Calculated properties

Q: What does PET-OMAD-S (machine-learned potential) give for the Pt₃Hg(111) surface [Pm3̄m] (slab thickness = 9.2 Å)?
A: The surface energy is 1.16 J/m2.

Q: What does DFT (PBEsol) give for the ordered GaP₀.₂As₀.₄Sb₀.₄(112̄0) surface [R3m] (slab thickness = 8.2 Å)?
A: The surface energy is 0.55 J/m2.